Computed values

Al2CS [I-42d] was studied in r2SCAN meta-GGA, where its mean phonon frequency (Al) equals 345 cm-1, its mean phonon frequency (C) equals 640 cm-1 and its mean phonon frequency (S) equals 285 cm-1.
Within r2SCAN meta-GGA, Zr(SeO3)2 [P2_1/c] is found to have a mean phonon frequency (Zr) of 219 cm-1, a mean phonon frequency (Se) of 258 cm-1 and a mean phonon frequency (O) of 419 cm-1.
Na4FePtO6 [C2] was studied in r2SCAN+U, where its mean phonon frequency equals 312 cm-1, its Debye temperature of the mean phonon frequency equals 599 K, its widest phonon gap equals 0 cm-1, its zero point energy equals 58.0 meV/atom and its isochoric specific heat at 298 K equals 0.556 J/(g K).
ZnP3O9 [Cc] was studied in r2SCAN meta-GGA, where its mean phonon frequency (Zn) equals 160 cm-1, its mean phonon frequency (P) equals 572 cm-1 and its mean phonon frequency (O) equals 501 cm-1.
Within r2SCAN meta-GGA, Na2SiO3 [Cmc2_1] is found to have a mean phonon frequency (Na) of 210 cm-1, a mean phonon frequency (Si) of 585 cm-1 and a mean phonon frequency (O) of 481 cm-1.
SrCuCrS3 [Cmcm] was studied in r2SCAN meta-GGA, where its mean phonon frequency (Sr) equals 110 cm-1, its mean phonon frequency (Cu) equals 136 cm-1, its mean phonon frequency (Cr) equals 192 cm-1 and its mean phonon frequency (S) equals 241 cm-1.
Within r2SCAN+U, CaNiPd3O8 [R-3m] is found to have a mean phonon frequency (Ca) of 195 cm-1, a mean phonon frequency (Ni) of 216 cm-1, a mean phonon frequency (Pd) of 271 cm-1 and a mean phonon frequency (O) of 477 cm-1.
Gd2CBr [P6_3/mmc] was studied in r2SCAN meta-GGA, where its mean phonon frequency (Gd) equals 115 cm-1, its mean phonon frequency (C) equals 375 cm-1 and its mean phonon frequency (Br) equals 111 cm-1.
CaVF4 [C2/c] was studied in r2SCAN+U, where its mean phonon frequency (Ca) equals 231 cm-1, its mean phonon frequency (V) equals 239 cm-1 and its mean phonon frequency (F) equals 282 cm-1.
Ba3SiS5 [I4/mcm] was studied in r2SCAN+rVV10, where its mean phonon frequency (Ba) equals 84 cm-1, its mean phonon frequency (Si) equals 402 cm-1 and its mean phonon frequency (S) equals 211 cm-1.
LaV2Al20 [Fd-3m] was studied in r2SCAN meta-GGA, where its mean phonon frequency (La) equals 120 cm-1, its mean phonon frequency (V) equals 264 cm-1 and its mean phonon frequency (Al) equals 241 cm-1.
Within r2SCAN meta-GGA, BaZn2(BO3)2 [P212121] is found to have a mean phonon frequency (Ba) of 90 cm-1, a mean phonon frequency (Zn) of 189 cm-1, a mean phonon frequency (B) of 893 cm-1 and a mean phonon frequency (O) of 484 cm-1.
SmEr3S6 [P2_1/m] was studied in r2SCAN meta-GGA, where its mean phonon frequency (Sm) equals 106 cm-1, its mean phonon frequency (Er) equals 107 cm-1 and its mean phonon frequency (S) equals 239 cm-1.
KNaPrTaO5 [P4/nmm] was studied in r2SCAN meta-GGA, where its mean phonon frequency (K) equals 103 cm-1, its mean phonon frequency (Na) equals 229 cm-1, its mean phonon frequency (Pr) equals 139 cm-1, its mean phonon frequency (Ta) equals 190 cm-1 and its mean phonon frequency (O) equals 417 cm-1.
NaBS2O8 [P2/c] was studied in r2SCAN meta-GGA, where its mean phonon frequency (Na) equals 158 cm-1, its mean phonon frequency (B) equals 826 cm-1, its mean phonon frequency (S) equals 693 cm-1 and its mean phonon frequency (O) equals 548 cm-1.
scacchite (MnCl2) [R-3m] was studied in r2SCAN+U+rVV10, where its mean phonon frequency (Mn) equals 151 cm-1 and its mean phonon frequency (Cl) equals 177 cm-1.
Within r2SCAN meta-GGA, CaPtGa2 [Cmcm] is found to have a mean phonon frequency (Ca) of 175 cm-1, a mean phonon frequency (Pt) of 97 cm-1 and a mean phonon frequency (Ga) of 141 cm-1.
Within r2SCAN meta-GGA, CaSnB2S6 [R-3] is found to have a mean phonon frequency (Ca) of 163 cm-1, a mean phonon frequency (Sn) of 130 cm-1, a mean phonon frequency (B) of 627 cm-1 and a mean phonon frequency (S) of 248 cm-1.
Within r2SCAN meta-GGA, Cu3Au-type ScPt3 is found to have a mean phonon frequency (Sc) of 229 cm-1 and a mean phonon frequency (Pt) of 119 cm-1.
BaGaTeO6 [P-31c] was studied in r2SCAN meta-GGA, where its mean phonon frequency equals 328 cm-1, its Debye temperature of the mean phonon frequency equals 629 K, its widest phonon gap equals 47 cm-1, its zero point energy equals 60.9 meV/atom and its isochoric specific heat at 298 K equals 0.410 J/(g K).
Zn2SiO4 [I-42m] was studied in r2SCAN meta-GGA, where its mean phonon frequency (Zn) equals 185 cm-1, its mean phonon frequency (Si) equals 589 cm-1 and its mean phonon frequency (O) equals 506 cm-1.
Ho2S3 [Pnma] was studied in r2SCAN meta-GGA, where its mean phonon frequency (Ho) equals 108 cm-1 and its mean phonon frequency (S) equals 244 cm-1.
Within r2SCAN+rVV10, Ca3BiN [P63/mmc] is found to have a mean phonon frequency (Ca) of 193 cm-1, a mean phonon frequency (Bi) of 63 cm-1 and a mean phonon frequency (N) of 422 cm-1.
Within r2SCAN+rVV10, monoclinic Pb3(PO4)2 [C2/c] is found to have a mean phonon frequency (Pb) of 72 cm-1, a mean phonon frequency (P) of 620 cm-1 and a mean phonon frequency (O) of 458 cm-1.
Within r2SCAN meta-GGA, Li3GdSb2 [P-3m1] is found to have a mean phonon frequency (Li) of 300 cm-1, a mean phonon frequency (Gd) of 90 cm-1 and a mean phonon frequency (Sb) of 104 cm-1.
YCu2Ge2 [I4/mmm] was studied in r2SCAN meta-GGA, where its mean phonon frequency (Y) equals 131 cm-1, its mean phonon frequency (Cu) equals 146 cm-1 and its mean phonon frequency (Ge) equals 181 cm-1.
BiCoSbO6 [P42nm] was studied in r2SCAN+U, where its mean phonon frequency equals 356 cm-1, its Debye temperature of the mean phonon frequency equals 684 K, its widest phonon gap equals 58 cm-1, its zero point energy equals 66.3 meV/atom and its isochoric specific heat at 298 K equals 0.354 J/(g K).
Cu3TeS3Cl [R3m] was studied in r2SCAN meta-GGA, where its mean phonon frequency (Cu) equals 103 cm-1, its mean phonon frequency (Te) equals 114 cm-1, its mean phonon frequency (S) equals 254 cm-1 and its mean phonon frequency (Cl) equals 167 cm-1.
YCo(CN)6 [P63/mmc] was studied in r2SCAN meta-GGA, where its mean phonon frequency (Y) equals 191 cm-1, its mean phonon frequency (Co) equals 357 cm-1, its mean phonon frequency (C) equals 746 cm-1 and its mean phonon frequency (N) equals 544 cm-1.
Within r2SCAN meta-GGA, BiIrS [P2_13] is found to have a mean phonon frequency (Bi) of 124 cm-1, a mean phonon frequency (Ir) of 137 cm-1 and a mean phonon frequency (S) of 295 cm-1.
CaNiGa2 [Cmcm] was studied in r2SCAN meta-GGA, where its mean phonon frequency (Ca) equals 168 cm-1, its mean phonon frequency (Ni) equals 172 cm-1 and its mean phonon frequency (Ga) equals 142 cm-1.
Ba2Ir3O9 [I23] was studied in r2SCAN meta-GGA, where its mean phonon frequency (Ba) equals 96 cm-1, its mean phonon frequency (Ir) equals 194 cm-1 and its mean phonon frequency (O) equals 448 cm-1.